First-principles data

Calculations on the (112̄0) surface plane of AlInO₄Zn (space group No. 160) (8.2 Å thick) with HSE03 yield an ionization potential (IP) of 6.87 eV.